InP, C substitutional on P next to a Cd substitutional on In, charge -1, spin 1/2, about C3v symmetry, nucleus: In with 1 C at 2.23 Å and 3 P at 2.59 to 2.61 Å, 2.23 Å from the atom with the most spin, mean of 3 alike; HSE06 hybrid DFT; local spin population from Voronoi analysis: -0.004 electrons; atomic s spin population ρs (PAW sphere): -0.007 electrons; PAW-sphere p spin population of the atom: -0.008 electrons; Nd↑ − Nd↓ in the atom's PAW sphere: 0.016 electrons
amorphous In-Ga-Zn-O (In:Ga:Zn = 1:3:2), Zn atom (bonded to 4 O; 3.52 Å from the defect) at an O vacancy holding one H (charge +1; as H on metal; the missing O was bonded to 2 In and 1 Ga; nearest metals In at 1.9 Å, In at 2.1 Å, Ga at 2.8 Å, Zn at 3.3 Å and Ga at 3.4 Å); r2SCAN meta-GGA (remark: not checked against measurements; a learned potential made the glass; without the cell's charged background, about 0.2 eV higher per unit of positive charge; with the core hole its sign may differ); initial-state chemical shift of the Zn 1s binding energy from its mean in the defect-free film: -0.20 eV; initial-state Zn 1s core-level shift (CLS) from the same atom's binding energy in the pristine structure: 0.05 eV
Si₀.₅Ge₀.₅(100) (2×1), H-capped on every dimer atom, with 0.8 nm⁻² of the H exchanged for F, recoil ejection of SiF from the surface, SiF kicked collectively along the outward normal, 2 Si–Si + 1 Si–Ge bonds to the surface, Si depth 1.57 Å below the top atom, cell area 1.22 nm², 0 K; r2SCAN meta-GGA; average Si-Si bond length to the surface before the kick: 2.35 angstrom; initial length of the Si–Ge bond to the surface: 2.46 angstrom; Si-F bond length within the group before the kick: 1.62 angstrom; initial net Bader charge of the group: -0.02 e
(100) surface of TiN, initially bare, with 8.4 hydrogen atoms added per square nanometer, recoil ejection of NH3 from the surface, COM kick to NH₃ along the outward normal, 1 N-Ti bond to slab, group's N at depth 0.65 Å from topmost atom, A_cell = 0.71 nm², T = 0 K; RPBE on r²SCAN geometries (remark: not checked against measurements); E_removal (neutral NH₃ to infinite separation, unrelaxed): 1.01 eV
an extra Ni atom in amorphous SiOₓ with x = 1.5, charge +1, mean over cells' lowest sites; r2SCAN meta-GGA (remark: the glass is a bond-switching model); total magnetic moment: 1 μB
monoclinic ZrO₂ in #14, Sr substitutional on Zr next to a vacant O site, charge +1, spin 1/2, on the O site with 3 Zr at a mean 2.09 Å, about C1 symmetry, nucleus: Zr with 7 O at 2.02 to 2.38 Å, 2.34 Å from the atom with the most spin; DD-PBE0 on HSE06 geometries (remark: this charge is never the stable one; the isotropic part lacks core polarization); axial hyperfine parameter b of ⁹¹Zr (defined by A∥ = a + 2b): -0.96 MHz
C in Fd-3m, Os on C's site, charge +1, spin 1/2, about D2d symmetry, nucleus: C with 4 C at 1.54 to 1.56 Å, 2.97 Å from the atom with the most spin, mean of 8 alike; HSE06 hybrid DFT; principal ¹³C hyperfine coupling constant of smallest magnitude: -0.11 MHz; A(¹³C) principal value (second largest in magnitude): -1.96 MHz; largest-magnitude principal component of the carbon-13 HFC tensor: -2.03 MHz; core spin-polarisation contribution to the ¹³C Fermi contact term: 0.19 MHz
antipolar Pbca phase of HfO₂ with Sr and Nb substituted on 3.12% and 6.25% of the cation sites, respectively, zero stress, one Hf₂₉Nb₂SrO₆₄ special quasirandom structure (SQS); r²SCAN+rVV10 (remark: not checked against measurements); total energy difference with respect to the polar Pca2_1 polymorph: -20.1 meV per formula unit
monoclinic (P21/c) HfO2 with Ba on 6.25% of the cation sites and compensating vacancies on 3.12% of the O sites, clamped to the polar phase's (111) plane at +2% biaxial strain, in its own lowest orientation, one quasi-random Hf30Ba2O62 cell; r²SCAN+rVV10 (remark: not checked against measurements; the monoclinic phase is strongly distorted); average clamped static dielectric constant: 26.4; low-frequency clamped dielectric constant normal to the film, long axis at about 55° and twofold axis at about 55° to the normal, normal within its acute angle: 22.1; average ion-clamped dielectric constant ε∞: 4.49; smallest eigenvalue of the static εr tensor at zero strain change: 18.0; intermediate principal component of the static permittivity tensor (clamped): 23.4; largest principal static εr at constant strain: 37.8
Hhfac* → hfac* + H* on the Ir(100) surface, Hhfac: hexafluoroacetylacetone (enol), hfac: hexafluoroacetylacetonate; rev-vdW-DF2 (remark: this method missed its lab check); forward barrier Ea,fwd, referenced to the adsorbed reactant: 0.85 eV; ETS − E(gas-phase reactant): -1.58 eV
NiSi in Pnma, V on Si's site; r2SCAN meta-GGA (remark: not checked against measurements); V impurity formation energy, referenced to bulk V and bulk Si: 1.47 eV
GaN, Li substitutional on Ga next to the F interstitial, net spin moment: 1 μB for charge -2, 0 μB for charge -3; HISS + one-dimensional multiphonon theory with HSE06 coupling (remark: the pair isn't bound at some charges; such values missed their lab check badly, and real capture can be far faster); direct non-radiative multiphonon capture cross-section for electrons at 300 K, defect initially in charge state -2: 1.3e-18 cm²